Calculated properties

YCsTe₂ (space group R3m) by PET-OMat-S (machine-learned potential) -> stiffness matrix element C44 14.35 GPa, Hill-averaged Poisson ratio 0.262, polycrystalline longitudinal sound velocity 3.034 km/s, polycrystalline shear wave velocity 1.723 km/s, Debye temperature (elastic) 166.4 K
AgMgCsTe₂ (space group Cmme) by optPBE-vdW -> polycrystalline shear wave velocity 1.242 km/s, Debye temperature (elastic) 123.9 K
MoVN₂ (space group Pnnm) by r²SCAN -> average volume per atom 9.3 Å^3/atom
Ta2TiSi2C5 (space group P3m1) by r2SCAN+SOC -> E_form -0.17 eV per atom
CsBaCO3F (space group P-6m2) by GGA-PBEsol -> static relative permittivity 9.0
TiPt2S6 (space group C2/m) by r2SCAN+D3(BJ) -> E_form -0.83 eV per atom
CuPt₅Ag₂ (space group I4/mmm) by rVV10 (remark: doubtful: the k-mesh, or the interpolation on it, may be too coarse) -> N(E) within ~0.2 eV of EF 0.783 states/eV per atom
PtRuMoTi (space group Pmmm) by GGA-PBEsol -> bulk modulus B0 261 GPa
Cd4SeTe3 (space group Pm) by r2SCANh -> calculated direct band gap 1.443 eV
Cs2InCl5 (space group I4mm) by GGA-PBEsol -> average volume per atom 35.2 Å^3/atom
SrNaSCl (space group R3m) by HSE -> calculated direct band gap 4.325 eV
Pt₃Ta₄ (space group P6/mmm) by r²SCAN -> E_form -0.52 eV per atom
Al₃CuLu₂ (space group P3m1) by MACE-MPA-0 (machine-learned potential) -> average volume per atom 19.3 Å^3/atom
Sr2Fe2OS2F2 (space group I4/mmm) by HSE (remark: doubtful) -> calculated VBM–CBM gap 1.81 eV
2H-CuAlO2 (space group P63/mmc), -1.5% uniaxial strain along [1-100] by HSE -> calculated direct band gap 3.921 eV
Al₄Cu (space group R-3m) by GGA-PBEsol -> average volume per atom 15.0 Å^3/atom
CuNiCoTa (space group Pmmm), on the lattice of TaRuNiCu by HSE (remark: doubtful) -> lowest optical phonon frequency at Γ (imaginary shown as negative) 78.20 cm^-1
InPd₂F₈ (space group C2/m), -1% uniaxial strain along [010] by GGA-PBEsol (remark: without LO-TO splitting) -> top zone-centre optical mode 587 cm^-1
TiSiC₂ (space group R3m) by HSE -> calculated VBM–CBM gap 2.07 eV
zinc-blende magnesium selenide, +3% biaxial strain in the (001) plane by RS-DDH -> calculated direct band gap 3.975 eV; vs observed: unstrained MgSe (zincblende, F-43m): band gap = 4.0 eV
In4Al3P6Sb (space group Cm) by PET-MAD-S 1.6 (machine-learned potential) -> E_form -0.45 eV per atom
Tl₂ZnCl₂ (space group I4/mmm), on the lattice of HgTl2Cl2 by HSE -> calculated direct band gap 3.007 eV
RhTiGe (space group P6₃/mmc) by HSE -> E_form -0.90 eV per atom
Pt₂NiCo₆Ti₃ (space group C2/m) by GGA-PBEsol -> E_form -0.47 eV per atom
B19 IrW, -1.5% biaxial strain in the (010) plane by GGA-PBEsol -> lowest optical phonon frequency at Γ (imaginary shown as negative) 107.6 cm^-1
Mn2CoZn (space group P4mm) by HSE -> net magnetic moment μ 2.62 μB/atom
Zn₂Si (space group Fm-3m) by LDA -> bulk modulus B0 89 GPa
CuAu-type In₀.₅Ga₀.₅P by GGA-PBEsol -> highest zone-center phonon frequency of the computed cell 340.8 cm^-1, excess enthalpy over a mechanical mixture of F-43m InP and F-43m GaP 24.14 meV per atom
TaV5Sn6 (space group Immm) by r²SCAN -> average volume per atom 20.3 Å^3/atom
IrCuZn4Si2 (space group P-6m2) by PET-OMAD-S (machine-learned potential) -> shear modulus (VRH average) 36.75 GPa, polycrystalline Young's modulus (Hill) 100.6 GPa, stiffness matrix element C11 219.9 GPa, stiffness matrix element C12 152.6 GPa, stiffness matrix element C13 53.32 GPa, stiffness matrix element C33 214.6 GPa
PdCo₅ (space group P-3m1), at 10 GPa by GGA-PBEsol -> lowest optical phonon frequency at Γ (imaginary shown as negative) 77.28 cm^-1
YHTeSe (space group Pm) by LDA -> calculated VBM–CBM gap 0.78 eV